Simulation summary

Crystal	System	Theory	E_vac − EF [eV]
ZrTe2	sheet	PW91	4.84